Computed values

Si/Si0.75Ge0.25(001) heterostructure with S replacing an interfacial Ge or Si atom, 1.66×10¹⁴ cm⁻² by HSE (remark: the alloy is an ordered stand-in) → energy relative to the main interface site (in place of Ge, in the interior of Si0.75Ge0.25) -0.01 eV, energy relative to the main interface site (in place of Ge, in the third atomic layer of Si0.75Ge0.25) 0.00 eV, energy relative to the main interface site (in place of Ge, in the second atomic layer of Si0.75Ge0.25) 0.00 eV, energy relative to the main interface site (in place of Si, in the interior of Si) 0.06 eV